Calculated properties

1. M'-O4TaY, Rh_Ta, 1 in 4: B3LYP calculated energy of the lowest unoccupied state relative to the highest occupied state 1.960 eV, total spin moment m_s of the cell 2 μB, maximum local spin moment 0.973 μB
2. Cs3Li3As2 [R-3m], Pb substituting for Li, 1 in 12: hybrid DFT (HSE06) calculated energy of the lowest unoccupied state relative to the highest occupied state 0.858 eV, total spin moment m_s of the cell 1 μB, maximum local spin moment 0.193 μB
3. NbBr2I2 [Immm], Te substituting for I (site 1 of 2), 1 in 16: optB88-vdW calculated energy of the lowest unoccupied state relative to the highest occupied state 0.328 eV
4. Al2As3In [Cc], Ti_Al (site 1 of 2), 1 in 12: r2SCAN0 calculated energy of the lowest unoccupied state relative to the highest occupied state 2.854 eV, total spin moment m_s of the cell 1 μB, maximum local spin moment 0.901 μB
5. AgCr2H4O10Sc [P-1], Nb_Cr, 1 in 6: hybrid DFT (HSE06) calculated energy of the lowest unoccupied state relative to the highest occupied state 1.633 eV, total spin moment m_s of the cell 1 μB, maximum local spin moment 0.528 μB
6. Ba3Au2Zn2As4 [P-3m1], Cd substituting for Au, 1 in 6: hybrid DFT (HSE06) calculated energy of the lowest unoccupied state relative to the highest occupied state 0.000 eV
7. Ga4In2P3Sb3 [P3m1]: DFT-PBEsol calculated energy of the lowest unoccupied state relative to the highest occupied state 0.000 eV
8. Pb4S3Se3Sn2 [P1], Bi_Sn (next to 2 S and 4 Se), 1 in 4: hybrid DFT (HSE06) calculated energy of the lowest unoccupied state relative to the highest occupied state 0.000 eV
9. AgInSe2 [R-3m], Al_In, 1 in 7: N12 calculated energy of the lowest unoccupied state relative to the highest occupied state 0.000 eV
10. Ge2SiSn [P1]: DFT (LDA) calculated energy of the lowest unoccupied state relative to the highest occupied state 0.039 eV
11. BaCu2GeS4 [P3_121], neutral V_Cu, 24-atom cell: DD-RSH-CAM calculated energy of the lowest unoccupied state relative to the highest occupied state 0.000 eV
12. K2Hg2AsSb [P3m1], neutral As-on-Sb antisite, 24-atom cell: hybrid DFT (HSE06) calculated energy of the lowest unoccupied state relative to the highest occupied state 0.000 eV
13. Hg4S2SeTe [Pmm2], I_Se, 1 in 4: hybrid DFT (HSE06) calculated energy of the lowest unoccupied state relative to the highest occupied state 0.000 eV
14. PtSiTi [Pnma], Zr_Ti, 1 in 8: DFT-PBEsol calculated energy of the lowest unoccupied state relative to the highest occupied state 0.000 eV
15. palmierite-type O8Sr3V2, Ir_Sr (10-fold site), 1 in 6: BLYP calculated energy of the lowest unoccupied state relative to the highest occupied state 0.031 eV
16. AsIn3Sb2 [P3m1]: PBEsol+D3 calculated energy of the lowest unoccupied state relative to the highest occupied state 0.000 eV
17. β-cristobalite O2Si [I-42d], Ir_Si, 6.25% Ir: DFT-PBEsol calculated energy of the lowest unoccupied state relative to the highest occupied state 0.971 eV
18. In4Ga3Sb7 [R3], S substituting for Sb (site 2 of 3), 1 in 14: hybrid DFT (HSE06) calculated energy of the lowest unoccupied state relative to the highest occupied state 0.000 eV
19. AsIn6N2P3 [Cm], Te_As, 1 in 4: r2SCAN+D4 calculated energy of the lowest unoccupied state relative to the highest occupied state 0.000 eV
20. SnGe9Si6 [R3m]: DFT (LDA) calculated energy of the lowest unoccupied state relative to the highest occupied state 0.053 eV
21. LiC2H3O5 [P1], N_O (site 4 of 5), 1 in 20: CAM-B3LYP calculated energy of the lowest unoccupied state relative to the highest occupied state 3.893 eV, total spin moment m_s of the cell 1 μB, maximum local spin moment 0.271 μB
22. triclinic CaGe2O5, Rh_Ge (site 1 of 3), 1 in 8: r2SCAN+D3(BJ)-ATM calculated energy of the lowest unoccupied state relative to the highest occupied state 0.767 eV
23. MgPb3S6Sn2 [P3m1]: rev-vdW-DF2 calculated energy of the lowest unoccupied state relative to the highest occupied state 0.037 eV
24. α-PbO2-type GeO2 [Pbcn], vanadium substituting for Ge, 1 in 8: hybrid DFT (HSE06) calculated energy of the lowest unoccupied state relative to the highest occupied state 2.823 eV, total spin moment m_s of the cell 1 μB, maximum local spin moment 0.852 μB